| Crystal | Space group | Method | Result |
|---|---|---|---|
| Fe5Bi4SrO15 | P1 | r²SCAN+U | mean Bader basin volume (Sr) 16.2 Å³; mean Bader basin volume (Bi) 19.1 Å³; mean Bader basin volume (Fe) 8.2 Å³; mean Bader basin volume (O) 13.2 Å³ |
| ThCaK2Se4 | P2/m | r²SCAN+rVV10 | electron mass (along b) 0.54 m_e; electron mass (along [101]) 0.66 m_e; electron mass (at 4° from [10−1]) 3.9 m_e |